Simulation summary

Task: estimate the RPBE//rev-vdW-DF2 result for cyclo[C(CH)CHCHCHCHCH]* + O* → cyclo[C(C)CHCHCHCHCH]* + OH* on Mo(110).
Answer: reaction barrier referenced to the separately adsorbed reactants 1.35 eV

Task: estimate the rev-vdW-DF2 result for the reaction Ru(C6H6)(chd)* + O* → Ru(C6H6)* + cyclo[CH(O)CH2CH2CHCHCH]* on Ru(0001) precovered with 7.5 O per nm² (1.59 nm² cell, chd: 1,3-cyclohexadiene) (remark: this method missed its lab check on clean surfaces' barriers; only an estimate, as no saddle converged).
Answer: reaction barrier referenced to the separately adsorbed reactants 4.61 eV

Q: What does r2SCAN+rVV10//rev-vdW-DF2 give for the reaction RhF6* + Al* → RhF5* + AlF* on the Rh(111) surface (remark: the same calculation in rev-vdW-DF2 missed its lab check; the energy of spin polarization is rev-vdW-DF2's; the barrier may be too low, as DFT didn't follow the whole path; a lower minimum lies just before the saddle; the slab's lower magnetic state isn't used)?
A: The reaction barrier referenced to the separately adsorbed reactants is 0.08 eV.

Q: What does r2SCAN+rVV10//rev-vdW-DF2 give for the reaction CHCHCHCHCHCHCHCH* + O* → CHCHCHCHCHCHCCH* + OH* on the Cu(111) surface (remark: the same calculation in rev-vdW-DF2 missed its lab check)?
A: The reaction barrier referenced to the separately adsorbed reactants is 1.33 eV.

Task: estimate the rev-vdW-DF2 result for the reaction between adsorbed CH and one oxygen adatom giving adsorbed OH and a carbon adatom on the (211) face of iridium (remark: this method missed its lab check).
Answer: reaction barrier referenced to the separately adsorbed reactants 1.35 eV

Task: estimate the RPBE//rev-vdW-DF2 result for the reaction Si2H6* + Cl* → SiH3SiH2* + HCl* on Si-terminated tetragonal MoSi2(112).
Answer: reaction barrier referenced to the separately adsorbed reactants 1.63 eV

Task: estimate the rev-vdW-DF2 result for the reaction TaNCl* + H* → TaN* + HCl* on N-terminated ε-TaN(10-11) (remark: this method missed its lab check; only an estimate, as no saddle converged; a reactant or product has no intact minimum).
Answer: reaction barrier referenced to the separately adsorbed reactants 3.52 eV

Q: What does RPBE//rev-vdW-DF2 give for the surface reaction Al(CH3)3* + TiBr4* → Al(CH3)3Br* + TiBr3* on the Al-terminated γ-TiAl(110) surface (remark: may include the slab's own magnetism; the path may rise further; a much lower path may exist; only an estimate, as no saddle converged)?
A: The reaction barrier referenced to the separately adsorbed reactants is 2.67 eV.

Q: What does RPBE//rev-vdW-DF2 give for the step CpTiCl3 + AlH(CH3)2 → CpTiCl2 + AlH(CH3)2Cl with all species adsorbed on the Al-terminated Al3Ti(110) facet?
A: The reaction barrier referenced to the separately adsorbed reactants is 0.86 eV.

Q: What does optB88-vdW//rev-vdW-DF2 give for the reaction RuCl2(CO)3* + H* → RuCl(CO)3* + HCl* on Al-terminated RuAl(100) (remark: the same calculation in rev-vdW-DF2 missed its lab check; only an estimate, as no saddle converged)?
A: The reaction barrier referenced to the separately adsorbed reactants is 1.93 eV.

Task: estimate the RPBE//rev-vdW-DF2 result for the reaction IrCp(CO)2* + H* → Ir(CO)2* + CpH* on Al/Ir-terminated IrAl(110) (remark: a much lower path may exist; DFT didn't follow the whole path).
Answer: reaction barrier referenced to the separately adsorbed reactants 1.87 eV

Q: What does optB88-vdW//rev-vdW-DF2 give for cyclo[CH(O)CHCHCHCH]* + O* → cyclo[CCHCH(O)CHCH]* + OH* on W(110) (remark: the same calculation in rev-vdW-DF2 missed its lab check)?
A: The reaction barrier referenced to the separately adsorbed reactants is 1.67 eV.

Task: estimate the optB88-vdW//rev-vdW-DF2 result for the reaction H2* + Cl* → HCl* + H* on Si/Ti-terminated C54-TiSi2(131) (axes a < b < c) (remark: the same calculation in rev-vdW-DF2 missed its lab check; freeing the products takes more than this barrier; a reactant or product has no intact minimum).
Answer: reaction barrier referenced to the separately adsorbed reactants 1.62 eV